compound & symmetry & system & method & result \\
\hline
Co2FeSi & Fm-3m & - & BEEF-vdW & density of states within about 0.2 eV of the Fermi level 0.973 states/eV per atom; mean Fermi velocity 2.423 10⁵ m/s; spin polarisation near the Fermi level -63.75 %; shear modulus (Hill average) 91.03 GPa; Young's modulus (Hill average) 236.7 GPa; elastic constant C11 266.4 GPa \\
Hf4Ir3Au & Pm & - & DFT (r2SCAN) & density of states within about 0.2 eV of the Fermi level 0.605 states/eV per atom \\
Sc4AuAg2Cd & R-3m & - & LDA (VWN) & density of states within about 0.2 eV of the Fermi level 0.944 states/eV per atom \\
FeRhNi2 & P4/mmm & - & v2-sregTM & density of states within about 0.2 eV of the Fermi level 0.618 states/eV per atom; mean Fermi velocity 3.803 10⁵ m/s; spin polarisation near the Fermi level -12.82 %; largest spin moment on one atom 3.018 μB \\
NbPt2S3Se3 & Cm & - & DFT-LDA & density of states within about 0.2 eV of the Fermi level 0.240 states/eV per atom \\
ordered Hf0.4Zr0.6N & I4/mmm & - & DFT (PBEsol) & density of states within about 0.2 eV of the Fermi level 0.317 states/eV per atom \\
LaNiCu2 & R3m & - & TASK & density of states within about 0.2 eV of the Fermi level 0.436 states/eV per atom; mean Fermi velocity 4.244 10⁵ m/s \\
Hf2Ta3Bi4 & Cm & - & DFT (PBEsol) & density of states within about 0.2 eV of the Fermi level 0.609 states/eV per atom \\
AgCu8 & I4/mmm & - & DFT (r2SCAN) & density of states within about 0.2 eV of the Fermi level 0.284 states/eV per atom \\
MoCo4Al5 & P4/mmm & +2.4% equibiaxial strain in (001) & hybrid DFT (HSE06) & density of states within about 0.2 eV of the Fermi level 0.310 states/eV per atom; mean in-plane stress, positive in tension 9.029 GPa \\
NbMo & Cmmm & - & AM05 & density of states within about 0.2 eV of the Fermi level 0.633 states/eV per atom; mean Fermi velocity 7.450 10⁵ m/s \\
TiMoCo3Pt3 & P-4m2 & -2.25% equibiaxial strain in (001) & DFT (PBEsol) & density of states within about 0.2 eV of the Fermi level 0.941 states/eV per atom; spin polarisation near the Fermi level -40.16 %; largest spin moment on one atom 1.282 μB; energy relative to the unstrained cell 17.52 meV/atom; mean in-plane stress, positive in tension -9.530 GPa \\
Sn2VSe5S & Cm & - & PBEsol+SOC & density of states within about 0.2 eV of the Fermi level 0.513 states/eV per atom; largest spin moment on one atom 1.113 μB; largest orbital moment on one atom, in size 0.029 μB \\
TaPtS2Se2 & P2/m & at 4 GPa & r²SCAN+rVV10 & density of states within about 0.2 eV of the Fermi level 0.533 states/eV per atom \\
Hf2OCl5 & I4/mmm & - & DFT (PBEsol) & density of states within about 0.2 eV of the Fermi level 0.312 states/eV per atom \\
Ru4Pd4Ni & I4/mmm & under uniaxial strain of +2% in the [001] direction & DFT (r2SCAN) & density of states within about 0.2 eV of the Fermi level 1.447 states/eV per atom; energy relative to the unstrained cell 3.998 meV/atom; uniaxial stress, positive in tension 4.719 GPa \\
Al4N2AsSb & P3m1 & at 5 GPa & DFT (r2SCAN) & density of states within about 0.2 eV of the Fermi level 0.256 states/eV per atom \\
PtAgF6 & R-3 & under uniaxial strain of +3% in the [1-100] direction & DFT (r2SCAN) & density of states within about 0.2 eV of the Fermi level 1.000 states/eV per atom; energy relative to the unstrained cell 0.408 meV/atom; uniaxial stress, positive in tension 0.549 GPa \\
Ta3W2Mo3 & Imm2 & +1% biaxial strain in the (010) plane & DFT (PBEsol) & density of states within about 0.2 eV of the Fermi level 0.515 states/eV per atom; energy relative to the unstrained cell 4.016 meV/atom; mean in-plane stress, positive in tension 3.985 GPa \\
TiCoNi2Ge2 & P4mm & - & hybrid DFT (HSE06) & density of states within about 0.2 eV of the Fermi level 0.295 states/eV per atom; spin polarisation near the Fermi level -26.32 %; largest spin moment on one atom 2.316 μB \\
Pt2AlSi & P21/m & - & DFT (PBEsol) & density of states within about 0.2 eV of the Fermi level 0.216 states/eV per atom \\
IrIn4 & Im-3m & - & DFT-LDA & density of states within about 0.2 eV of the Fermi level 0.805 states/eV per atom \\
Mn2Zn2N & P4/mmm & - & DFT-LDA & density of states within about 0.2 eV of the Fermi level 0.660 states/eV per atom; spin polarisation near the Fermi level -36.34 %; largest spin moment on one atom 3.192 μB \\
Sn2ZrSe5Te & P3m1 & - & DFT-LDA & density of states within about 0.2 eV of the Fermi level 0.165 states/eV per atom \\